{"formula": "ZnPt₂AuO₆", "sg": "Cmmm, #65", "case": "(010) slab, terminated by a half-occupied layer of ZnAu, with 2 O beneath", "xc": "r²SCAN", "specific surface energy [J m-2]": 1.29}
{"formula": "Ba₄InP₄", "sg": "P4₂/nmc, #137", "case": "(100) slab, terminated by Ba (out of BaP), with P (out of BaP) and Ba₂InP₂ beneath", "xc": "r2SCAN+rVV10", "specific surface energy [J m-2]": 0.70}
{"formula": "Ba₅P₅I₃", "sg": "C2/m, #12", "case": "(201̄) slab, terminated by 2 I, with I beneath", "xc": "r2SCAN+rVV10", "specific surface energy [J m-2]": 0.36}
{"formula": "ScHfN2", "sg": "R-3m", "case": "(0001) surface, ending in half a plane of Sc over N", "xc": "r²SCAN", "specific surface energy [J m-2]": 2.84}